Computed values

r2SCAN predicts that a neutral Rh-on-Al antisite in RhPtAl2 (Cmmm) (32-atom cell, from the pure elements) has a formation energy of 1.49 eV.